DFT results

[DFT-r2SCAN] Ru3Si (P2_1/m): volume = 13.0 Å^3/atom